Calculated properties

O vacancy near the amorphous-Al2O3/bixbyite-In2O3(001) interface, 5.1 Å into the amorphous Al2O3 from interface 2, at a site bonded to 3 Al | HISS (remark: one site in one model; one charge is only metastable; the same calculation in HSE06 missed its lab check) | ε(+1/0) above EV of bixbyite In2O3: 4.44 eV